{"formula": "monoclinic Ga2O3", "case": "In–Mg defect pair (In_Ga–Mg_Ga), charge -1, on the Ga site with 6 O at 1.94 to 2.07 Å, atom: O with 2 Ga at 1.84 to 2.01 Å, 1 Mg at 2.07 Å and 1 In at 2.17 Å, 2.1 Å from the defect", "xc": "HSE06 ΔSCF on r2SCAN geometries", "remark": "such values missed their lab check", "O 1s core-level shift relative to the same site in the perfect crystal [eV]": -0.72, "O 1s binding energy minus its site-averaged value in the defect-free lattice [eV]": -0.62}